compound, space group, method, result
LiVCl3, C2/m, r2SCAN+U, Vzz at the Li nucleus -0.051 ×10²¹ V/m²; asymmetry parameter of the electric field gradient at Li 0.79; Li quadrupolar coupling constant CQ (absolute value) 0.050 MHz; max. NQR freq. (Li) 0.027 MHz; Vzz at the V nucleus -0.77 ×10²¹ V/m²; asymmetry parameter of the electric field gradient at V 0.16
MnGaSe3, Pnma, r²SCAN, Vzz at the Mn nucleus 0.87 ×10²¹ V/m²; asymmetry parameter of the electric field gradient at Mn 0.40; Mn quadrupolar coupling constant CQ (absolute value) 6.96 MHz; max. NQR freq. (Mn) 2.03 MHz; Vzz at the Ga nucleus -0.91 ×10²¹ V/m²; asymmetry parameter of the electric field gradient at Ga 0.46
Ac2NpPuN6, P21/c, r²SCAN, Vzz at the Ac nucleus -19.8 ×10²¹ V/m²; asymmetry parameter of the electric field gradient at Ac 0.40
La5YN4, C2/m, r²SCAN, Vzz at the Y nucleus 1.51 ×10²¹ V/m²; asymmetry parameter of the electric field gradient at Y 0.88
Zr6ZnGa, Pm-3, r²SCAN, Vzz at the Zr nucleus 12.1 ×10²¹ V/m²; asymmetry parameter of the electric field gradient at Zr 0.12; Zr quadrupolar coupling constant CQ (absolute value) 51.3 MHz; max. NQR freq. (Zr) 15.3 MHz; Vzz at the Zn nucleus 0.00 ×10²¹ V/m²; Vzz at the Ga nucleus 0.00 ×10²¹ V/m²
C8H16CaO9P2, C2/c, r2SCAN+rVV10, Vzz at the Ca nucleus -1.57 ×10²¹ V/m²; asymmetry parameter of the electric field gradient at Ca 0.25; Ca quadrupolar coupling constant CQ (absolute value) 1.54 MHz; max. NQR freq. (Ca) 0.329 MHz; Vzz at the P nucleus 3.76 ×10²¹ V/m²; asymmetry parameter of the electric field gradient at P 0.31
CaNiGeSi2, I4mm, r²SCAN, Vzz at the Ca nucleus 0.88 ×10²¹ V/m²; asymmetry parameter of the electric field gradient at Ca 0.00; Ca quadrupolar coupling constant CQ (absolute value) 0.872 MHz; max. NQR freq. (Ca) 0.187 MHz; Vzz at the Ni nucleus -1.59 ×10²¹ V/m²; asymmetry parameter of the electric field gradient at Ni 0.00
C6H20CuMnO16, P-1, r2SCAN+U+rVV10, Vzz at the Cu nucleus -16.2 ×10²¹ V/m²; asymmetry parameter of the electric field gradient at Cu 0.12; Cu quadrupolar coupling constant CQ (absolute value) 86.0 MHz; max. NQR freq. (Cu) 43.1 MHz; Vzz at the Mn nucleus 2.25 ×10²¹ V/m²; asymmetry parameter of the electric field gradient at Mn 0.74
BaCaBi, I4/mmm, r2SCAN+rVV10, Vzz at the Ba nucleus -0.58 ×10²¹ V/m²; asymmetry parameter of the electric field gradient at Ba 0.00; Ba quadrupolar coupling constant CQ (absolute value) 3.31 MHz; max. NQR freq. (Ba) 1.66 MHz; Vzz at the Ca nucleus -0.74 ×10²¹ V/m²; asymmetry parameter of the electric field gradient at Ca 0.25
BaSrInGa, Amm2, r²SCAN, Vzz at the Ga nucleus 6.41 ×10²¹ V/m²; asymmetry parameter of the electric field gradient at Ga 0.25; Ga quadrupolar coupling constant CQ (absolute value) 26.5 MHz; max. NQR freq. (Ga) 13.4 MHz
Ge(PO4)F, Pnma, r²SCAN, Vzz at the Ge nucleus 13.6 ×10²¹ V/m²; asymmetry parameter of the electric field gradient at Ge 0.18; Ge quadrupolar coupling constant CQ (absolute value) 64.6 MHz; max. NQR freq. (Ge) 10.7 MHz; Vzz at the P nucleus 1.05 ×10²¹ V/m²; asymmetry parameter of the electric field gradient at P 0.76
SrPdZrS3, P21/m, r²SCAN, Vzz at the Sr nucleus 2.87 ×10²¹ V/m²; asymmetry parameter of the electric field gradient at Sr 0.76; Sr quadrupolar coupling constant CQ (absolute value) 21.2 MHz; max. NQR freq. (Sr) 3.36 MHz; Vzz at the Zr nucleus -5.49 ×10²¹ V/m²; asymmetry parameter of the electric field gradient at Zr 0.75
Sc3MnAl3Sn2, P-62m, r²SCAN, Vzz at the Sn nucleus -9.25 ×10²¹ V/m²; asymmetry parameter of the electric field gradient at Sn 0.00
Rb2KCdF5, Immm, r²SCAN, Vzz at the Rb nucleus -6.33 ×10²¹ V/m²; asymmetry parameter of the electric field gradient at Rb 0.09; Rb quadrupolar coupling constant CQ (absolute value) 20.4 MHz; max. NQR freq. (Rb) 10.2 MHz; Vzz at the K nucleus 1.45 ×10²¹ V/m²; asymmetry parameter of the electric field gradient at K 0.79
PbCuCo2F8, Cmmm, r2SCAN+U, Vzz at the Pb nucleus 14.7 ×10²¹ V/m²; asymmetry parameter of the electric field gradient at Pb 0.73; Vzz at the Cu nucleus -24.8 ×10²¹ V/m²; asymmetry parameter of the electric field gradient at Cu 0.07; Cu quadrupolar coupling constant CQ (absolute value) 132 MHz; max. NQR freq. (Cu) 65.9 MHz
Ag2PbSnBr6, R-3, r2SCAN+rVV10, Vzz at the Ag nucleus 0.35 ×10²¹ V/m²; asymmetry parameter of the electric field gradient at Ag 0.00; Vzz at the Pb nucleus 2.90 ×10²¹ V/m²; asymmetry parameter of the electric field gradient at Pb 0.00; Vzz at the Sn nucleus -0.70 ×10²¹ V/m²; asymmetry parameter of the electric field gradient at Sn 0.00
double antiperovskite Na6OSI2, -, r²SCAN, Vzz at the I nucleus 0.00 ×10²¹ V/m²
Ag2Zn3, R-3m, r²SCAN, Vzz at the Ag nucleus 2.37 ×10²¹ V/m²; asymmetry parameter of the electric field gradient at Ag 0.00
LiYAsH, P4/nmm, r²SCAN, Vzz at the As nucleus 4.17 ×10²¹ V/m²; asymmetry parameter of the electric field gradient at As 0.00; As quadrupolar coupling constant CQ (absolute value) 31.4 MHz; max. NQR freq. (As) 15.7 MHz; Vzz at the H nucleus -0.054 ×10²¹ V/m²; asymmetry parameter of the electric field gradient at H 0.00
La3NiIn11, P4/mmm, r²SCAN, Vzz at the Ni nucleus -1.55 ×10²¹ V/m²; asymmetry parameter of the electric field gradient at Ni 0.00; Ni quadrupolar coupling constant CQ (absolute value) 6.06 MHz; max. NQR freq. (Ni) 3.03 MHz
La2Pd3P4, P-4m2, r²SCAN, Vzz at the La nucleus -2.39 ×10²¹ V/m²; asymmetry parameter of the electric field gradient at La 0.95; La quadrupolar coupling constant CQ (absolute value) 11.9 MHz; max. NQR freq. (La) 2.30 MHz
SrRh4P2, P42/mnm, r²SCAN, Vzz at the P nucleus -1.34 ×10²¹ V/m²; asymmetry parameter of the electric field gradient at P 0.17
Y2Sc4Te9, P-3c1, r2SCAN+rVV10, Vzz at the Y nucleus -0.56 ×10²¹ V/m²; asymmetry parameter of the electric field gradient at Y 0.00
AgBiP2O7, P21/c, r²SCAN, Vzz at the Ag nucleus 7.08 ×10²¹ V/m²; asymmetry parameter of the electric field gradient at Ag 0.97; Vzz at the Bi nucleus -18.9 ×10²¹ V/m²; asymmetry parameter of the electric field gradient at Bi 0.65; Bi quadrupolar coupling constant CQ (absolute value) 193 MHz; max. NQR freq. (Bi) 31.1 MHz
Zn2CoTeO6, C2/c, r2SCAN+U, Vzz at the Zn nucleus -2.54 ×10²¹ V/m²; asymmetry parameter of the electric field gradient at Zn 0.84; Zn quadrupolar coupling constant CQ (absolute value) 7.50 MHz; max. NQR freq. (Zn) 2.04 MHz; Vzz at the Co nucleus 9.96 ×10²¹ V/m²; asymmetry parameter of the electric field gradient at Co 0.55
La3NiRh2InSn2, Amm2, r²SCAN, Vzz at the Ni nucleus -1.97 ×10²¹ V/m²; asymmetry parameter of the electric field gradient at Ni 0.63; Ni quadrupolar coupling constant CQ (absolute value) 7.71 MHz; max. NQR freq. (Ni) 4.10 MHz; Vzz at the Rh nucleus 14.6 ×10²¹ V/m²; asymmetry parameter of the electric field gradient at Rh 0.24
CsPbPS4, Pnma, r2SCAN+rVV10, Vzz at the P nucleus 0.66 ×10²¹ V/m²; asymmetry parameter of the electric field gradient at P 0.91
TiWFe4, F-43m, r²SCAN, Vzz at the Ti nucleus 0.00 ×10²¹ V/m²; Vzz at the W nucleus 0.00 ×10²¹ V/m²; Vzz at the Fe nucleus -4.78 ×10²¹ V/m²; asymmetry parameter of the electric field gradient at Fe 0.00
Sc5Ni2Au, I4/mcm, r²SCAN, Vzz at the Ni nucleus -4.27 ×10²¹ V/m²; asymmetry parameter of the electric field gradient at Ni 0.18; Ni quadrupolar coupling constant CQ (absolute value) 16.7 MHz; max. NQR freq. (Ni) 8.41 MHz
Cs2Pb2I5Br, Amm2, r2SCAN+rVV10, Vzz at the Pb nucleus -3.54 ×10²¹ V/m²; asymmetry parameter of the electric field gradient at Pb 0.03; Vzz at the Br nucleus 18.0 ×10²¹ V/m²; asymmetry parameter of the electric field gradient at Br 0.20; Br quadrupolar coupling constant CQ (absolute value) 135 MHz; max. NQR freq. (Br) 67.8 MHz
Ca2RhZn2, Immm, r²SCAN, Vzz at the Ca nucleus -1.60 ×10²¹ V/m²; asymmetry parameter of the electric field gradient at Ca 0.90; Ca quadrupolar coupling constant CQ (absolute value) 1.58 MHz; max. NQR freq. (Ca) 0.309 MHz; Vzz at the Rh nucleus -3.39 ×10²¹ V/m²; asymmetry parameter of the electric field gradient at Rh 0.88
Na3AlO3, P21/c, r²SCAN, Vzz at the Al nucleus 3.34 ×10²¹ V/m²; asymmetry parameter of the electric field gradient at Al 0.48; Al quadrupolar coupling constant CQ (absolute value) 11.8 MHz; max. NQR freq. (Al) 3.41 MHz